Computed values

[r²SCAN+rVV10] InSbS (space group C2/m, No. 12): rms displacement along one axis at 0 K (In) = 0.044 Å, rms displacement along one axis at 0 K (Sb) = 0.044 Å, rms displacement along one axis at 0 K (S) = 0.056 Å
[r²SCAN+U] rutile-type cobalt(II) fluoride: rms displacement along one axis at 0 K (Co) = 0.041 Å, rms displacement along one axis at 0 K (F) = 0.063 Å
[r²SCAN+rVV10] GeAsP (space group P2_1, No. 4): rms displacement along one axis at 0 K (Ge) = 0.043 Å, rms displacement along one axis at 0 K (As) = 0.043 Å, rms displacement along one axis at 0 K (P) = 0.051 Å
[r²SCAN+U] SrMnGe2O6 (space group C2/c, No. 15): rms displacement along one axis at 0 K (Sr) = 0.041 Å, rms displacement along one axis at 0 K (Mn) = 0.043 Å, rms displacement along one axis at 0 K (Ge) = 0.036 Å, rms displacement along one axis at 0 K (O) = 0.058 Å
[r²SCAN] La2GeO4(CO3) (space group P-1, No. 2): rms displacement along one axis at 0 K (La) = 0.034 Å, rms displacement along one axis at 0 K (Ge) = 0.035 Å, rms displacement along one axis at 0 K (C) = 0.051 Å, rms displacement along one axis at 0 K (O) = 0.061 Å
[r²SCAN+rVV10] Ba4SeS3 (space group P2/m): rms displacement along one axis at 0 K (Ba) = 0.039 Å, rms displacement along one axis at 0 K (Se) = 0.046 Å, rms displacement along one axis at 0 K (S) = 0.057 Å
[r²SCAN] Sc5Te3 (space group P6_3/mcm, No. 193): rms displacement along one axis at 0 K (Sc) = 0.049 Å, rms displacement along one axis at 0 K (Te) = 0.036 Å
[r²SCAN+rVV10] CuMg2InSe4 (space group Cm, No. 8): rms displacement along one axis at 0 K (Cu) = 0.058 Å, rms displacement along one axis at 0 K (Mg) = 0.062 Å, rms displacement along one axis at 0 K (In) = 0.044 Å, rms displacement along one axis at 0 K (Se) = 0.046 Å